{"formula": "Pd3Pt3BeTe2(10-10) surface", "sg": "P-62m", "case": "slab: large", "xc": "the study of adsorption in BEEF-vdW (on RPBE's structures)", "Bayesian error estimate σ for the adsorption energy of oxygen (BEEF-vdW) [eV]": 0.25, "Bayesian error estimate for the OH adsorption energy (BEEF-vdW) [eV]": 0.18, "standard deviation of E_ads(O) − E_ads(OH) over the BEEF-vdW ensemble [eV]": 0.13}